Simulation summary

GGA-PBEsol gives Li2AgNaBa4Te4F4 (space group I-42m, No. 121) an energy of mixing from Ba2AgLiTe2F2 and Ba2NaLiTe2F2 in the P-4m2 structure of 2.677 meV/atom.